Within hybrid DFT (HSE06), ordered Ta0.5Nb0.5Sn2 (No. 97) (+4.5% biaxial strain in (110), no Poisson relaxation) is found to have a near-Fermi-level density of states (DOS, window half-width ≈ 0.2 eV) of 0.477 states/eV per atom, a strain energy per atom of 64.00 meV/atom and an average in-plane normal stress (+ tensile, − compressive) of 8.970 GPa.

RuAuP (F-43m) was studied in hybrid DFT (HSE06), where its near-Fermi-level density of states (DOS, window half-width ≈ 0.2 eV) equals 0.387 states/eV per atom and its average Fermi velocity equals 5.877 10⁵ m/s.

Within MS1, MgIr2Pb2 (Pmmn) is found to have a near-Fermi-level density of states (DOS, window half-width ≈ 0.2 eV) of 0.436 states/eV per atom.

NiV2Se6 (C2/m) (on the lattice of NiNb2Se6) was studied in HISS, where its near-Fermi-level density of states (DOS, window half-width ≈ 0.2 eV) equals 0.080 states/eV per atom.